{"compound": "isolated neutral Ru–Tl diatomic system", "system": "lowest electronic state found, relative to the separate atoms", "method": "scalar-relativistic r2SCAN", "remark": "not checked against measurements; lacks spin-orbit coupling, which matters here", "interaction energy (1.8 Å apart) [eV]": 8.390, "interaction energy (2 Å apart) [eV]": 2.005, "interaction energy (2.2 Å apart) [eV]": -0.576, "interaction energy (2.4 Å apart) [eV]": -1.432}
{"compound": "wurtzite ZnO with Mg on 50% of the cation sites", "system": "(0001) film at +1% biaxial strain, one quasi-random Zn24Mg24O48 cell, single domain", "method": "r²SCAN", "remark": "not checked against measurements", "piezoelectric constant e33 [C/m²]": 1.69, "piezoelectric constant e31 [C/m²]": -0.60, "piezoelectric constant e15 [C/m²]": -0.40, "piezoelectric constant e31,f of a clamped film [C/m²]": -1.69}
{"compound": "the reaction SiF4* → SiF3* + F* on Ir(211) precovered with 16.4 Si per nm²", "system": "1.09 nm² cell", "method": "RPBE//rev-vdW-DF2", "remark": "not checked against measurements; the surface itself rearranges; the layer rearranges into a lower form than its reference; the layer is metastable", "reaction energy (each species adsorbed separately) [eV]": -0.60}
{"compound": "gas-phase dissociative ionization e⁻ + NbCl4(SMe) → NbCl3(SMe) + Cl⁺ + 2 e⁻", "method": "r2SCAN-D4//ωB97X-D3(BJ)", "remark": "not checked against measurements", "thermochemical threshold energy at 0 K [eV]": 16.14}
{"compound": "H⁻ + SiH3⁺ ion-pair channel of gas-phase SiH4 under electron impact", "method": "r2SCAN-D4//ωB97X-D3(BJ)", "remark": "not checked against measurements", "thermochemical threshold energy at 0 K [eV]": 11.37}
{"compound": "BaTl4 intermetallic", "space_group": "No. 12", "system": "r2SCAN structure, axes b < c < a", "method": "r2SCAN + spin-orbit coupling", "product ρλ of resistivity and mean free path (constant mean free path, from the conductivity's mean over directions) [×10⁻¹⁶ Ω m²]": 42.2}
{"compound": "wurtzite AlN with 8.33% La on the cation sublattice", "system": "stress-free, one quasi-random Al44La4N48 cell", "method": "r2SCAN+rVV10", "effective coordination number of Al": 4.0, "mean bond length of Al [Å]": 1.904, "effective coordination number of La": 4.1, "mean bond length of La [Å]": 2.314, "effective coordination number of N": 3.7, "mean bond length of N [Å]": 1.908}
{"compound": "Si-doped monoclinic ZrO2 (P21/c) with 6.25% of cation sites doped and uncompensated O vacancies on 3.12% of O sites", "system": "stress-free, one quasi-random Zr30Si2O62 cell", "method": "r²SCAN", "remark": "not checked against measurements", "energy relative to the polar Pca21 phase [meV per formula unit]": -36.1}
{"compound": "gas-phase oxidative addition Pt(CH3)2(cod) + NH3 → PtH(CH3)2(NH2)(cod)", "system": "cod: 1,5-cyclooctadiene", "method": "ωB97X-D3(BJ)", "activation entropy at 298 K and 1 bar (from separated reactants, singlet path) [J/(mol K)]": -149.7, "zero-point contribution to the activation enthalpy (from separated reactants, singlet path) [kJ/mol]": -0.1}
{"compound": "B substituting for Si at the coincidence interface of B20 CoSi(001) with Ta-terminated WC-type TaN(0001)", "system": "substituting for Si 1.2 Å from the interface plane, one solute atom per 1.54 nm², matched at 8:21 surface cells, rotated by 0°, TaN strained by -0.5% and -1.5%", "method": "r²SCAN", "remark": "not checked against measurements; an idealized interface, with no sites tried inside the TaN; the host has moments that may be an artifact; the interface was relaxed in a higher electronic state", "segregation energy from a substitutional site in bulk CoSi (negative if bound) [eV]": -0.96}
{"compound": "Si(100)-(2×1):Cl with one Cl on each dimer atom", "system": "etch step (*Ge)(*Si)(*SiCl)SiCl + HCl(g) → (*Ge)(*Si)SiCl2 + *SiHCl (HCl breaking the Si-Si dimer bond; Ge in place of one of the site's Si neighbours), 1.18 nm² cell", "method": "HSE06-D3(BJ)//r2SCAN+rVV10", "remark": "not checked against measurements", "adsorption energy before reaction (negative if bound) [eV]": -0.17, "reaction energy (from the separated reactants to the product) [eV]": -0.12}
{"compound": "an adlayer of NH2 on Si-terminated Mo5Si3(110)", "system": "1.01 nm² cell", "method": "rev-vdW-DF2", "work function (1.0 per nm²) [eV]": 4.53, "mean Bader charge per adsorbate (1.0 per nm²) [e]": -0.44, "work function (4.0 per nm²) [eV]": 3.52, "mean Bader charge per adsorbate (4.0 per nm²) [e]": -0.54, "work function (6.0 per nm²) [eV]": 3.13, "mean Bader charge per adsorbate (6.0 per nm²) [e]": -0.62}
{"compound": "amorphous Ga-Zn mixed oxide with a molar Ga-to-Zn ratio of 5:1", "system": "Zn atom (bonded to 4 O; to 5 O without the defect; 2.54 Å from the defect) at an O vacancy (charge +2; the missing O was bonded to 2 Ga and 2 Zn; nearest metals Ga at 2.2 Å, Ga at 2.4 Å, Zn at 2.5 Å, Zn at 2.7 Å and Ga at 3.0 Å)", "method": "r²SCAN", "remark": "not checked against measurements; a learned potential made the glass; includes a lasting rearrangement of the glass; without the cell's charged background, about 0.2 eV higher per unit of positive charge; with the core hole its sign may differ", "initial-state Zn 1s binding-energy shift (relative to its element's mean in the defect-free film) [eV]": 0.25, "initial-state Zn 1s binding-energy shift (relative to the same atom without the defect) [eV]": 0.25}
{"compound": "amorphous In-Zn oxide (In:Zn = 1:5)", "system": "O atom (neighbours Zn at 1.93 Å (which has 4 O), Zn at 2.05 Å (4 O), In at 2.16 Å (6 O), In at 2.23 Å (6 O); 5.12 Å from the defect) at interstitial H (charge 0; as H on metal; nearest metals Zn at 1.7 Å, Zn at 1.7 Å, In at 2.8 Å, Zn at 3.0 Å and In at 3.0 Å)", "method": "r²SCAN", "remark": "a learned potential made the glass; the structure isn't a minimum in HSE06; this form is never the stable one in HSE06", "isotropic ¹⁷O hyperfine coupling [MHz]": -11.8, "principal ¹⁷O hyperfine value (smallest in size) [MHz]": 1.8, "principal ¹⁷O hyperfine value (middle in size) [MHz]": 2.1, "principal ¹⁷O hyperfine value (largest in size) [MHz]": -39.4}
{"compound": "bare RuAl(110)", "system": "surface Ru atom (bonded to H, 6 Al and 4 Ru, and to 2 C of the adsorbate; 0.2 Å above the adsorbate-free surface's top heavy atom) beside intact adsorbed acetylacetone (enol), coverage 1.00 per nm²", "method": "r2SCAN+rVV10", "longest bond length Ru-C (to the adsorbate) [Å]": 2.38}
{"compound": "gas-phase reaction SiH3(OEt) → SiH4 + MeCHO", "method": "transition-state theory on ωB97M(2)//PBE0-D3(BJ)", "remark": "not checked against measurements", "log10 of the high-pressure rate constant in s⁻¹ (200 °C)": -19.9, "log10 of the high-pressure rate constant in s⁻¹ (300 °C)": -14.1, "log10 of the high-pressure rate constant in s⁻¹ (400 °C)": -10.0}
{"compound": "bare (111) face of copper", "system": "reaction RuO4 → RuO3* + O* at a full inhibitor layer of 3-hexyne (bound by hexyne → C6H9* + ½ H2; 2.7 per nm²), 1.48 nm² cell, gas at 10 Pa", "method": "transition-state theory on optB88-vdW//r2SCAN+rVV10", "remark": "not checked against measurements; the inhibitors move aside, over an unknown barrier; the product can fall back, so it assumes a further step that takes 1 s; with estimated vibrations", "log10 of the net rate per site in s⁻¹, ignoring competing reactions (150 °C)": -4.5, "log10 of the net rate per site in s⁻¹, ignoring competing reactions (250 °C)": -3.5, "log10 of the net rate per site in s⁻¹, ignoring competing reactions (350 °C)": -2.8}
{"compound": "gaseous GaMeF⁺", "system": "singlet, cation of: fluoro(methyl)gallium", "method": "ωB97X-D3(BJ)", "Hirshfeld charge on the Ga atom [e]": 1.02, "Hirshfeld charge on the methyl ligand [e]": 0.18, "Hirshfeld charge on the F atom [e]": -0.20}
{"compound": "tetragonal barium titanate", "system": "As_O defect, on the 1b site with 2 Ti neighbours at a mean 2.05 Å", "method": "DD-RSH-CAM", "remark": "the perfect host is probably unstable at 0 K; this method missed its lab check", "transition level above valence band (+3/+1) [eV]": 3.01, "transition level below conduction band (+3/+1) [eV]": 1.34, "transition level above valence band (+1/-1) [eV]": 3.02, "transition level below conduction band (+1/-1) [eV]": 1.34}
{"compound": "amorphous TiO2 with 4.1 OH/nm²", "system": "reaction O-H* + Mo(NMe2)4 → O-Mo(NMe2)3* + HNMe2 (Mo(NMe2)4 = tetrakis(dimethylamido)molybdenum), 1.46 nm² cell", "method": "r2SCAN+rVV10", "remark": "one patch of a glass that a learned potential made", "Bader charge of the reacting O atom at the transition state [e]": -1.20, "Bader charge of the reacting H atom at the transition state [e]": 0.59, "Bader charge of the reacting Mo atom at the transition state [e]": 2.01, "Bader charge of the reacting N atom at the transition state [e]": -1.18}
{"compound": "lutetium aluminum silicide (Lu2AlSi2)", "space_group": "No. 71", "system": "r2SCAN structure, axes a < b < c", "method": "HSE", "ballistic conductance per area (across the (111) plane) [×10¹⁵ S/m²]": 0.500}
{"compound": "single O2 molecule in an interstitial position in amorphous 1:2 In-Zn oxide", "system": "at a site beside a void where it rests at charge 0 as a triplet O2 molecule, with O bonded to In at 2.38 Å, and O bonded to In at 2.57 Å, Fermi level at the conduction band minimum, against O2 gas", "method": "r²SCAN", "remark": "a learned potential made the glass; not checked against measurements, and a related check on crystals missed; without dispersion; one site in one model; in a larger cell the conduction band may take its electrons", "formation energy (charge -2) [eV]": 0.54}
{"compound": "the reaction CH3C(CH2)CH3* → CH3C(CH2)CH2* + H* on Si-terminated tetragonal MoSi2(112)", "method": "r2SCAN+rVV10//rev-vdW-DF2", "remark": "the same calculation in rev-vdW-DF2 missed its lab check", "activation barrier from the adsorbed reactant [eV]": 0.81, "energy of the transition state relative to the gas-phase reactant [eV]": -0.53}
{"compound": "gas-phase formation of Al(CH3)Cl2 and SiCl3CH3 from Al(CH3)2Cl and SiCl4 via ligand exchange", "method": "r2SCAN-D4//ωB97X-D3(BJ)", "remark": "not checked against measurements", "reaction enthalpy at 298 K [kJ/mol]": -88.1}